First-principles data

TaNb$_{3}$O$_{8}$ [C222], +1% (100) biaxial strain by r²SCAN (remark: doubtful) => density of states N(E) averaged over approximately E$_{F}$ ± 0.4 eV 0.194 states/eV per atom